{"formula": "monoclinic In4Te2SeS", "sg": "Cm, no. 8", "case": "nanosheet, number of layers: 1", "xc": "PBE+D3(BJ)", "remark": "doubtful", "ionization energy [eV]": 5.17}
{"formula": "monoclinic Ga2Al3P4As", "sg": "Cm, no. 8", "case": "Pb incorporated on the Al sublattice (Pb_Al) (site 2 of 3), 1 of 9 replaced", "xc": "vdW-DF-C09", "remark": "doubtful: it includes the strain energy of another functional's geometry", "substitution energy [eV]": 2.58}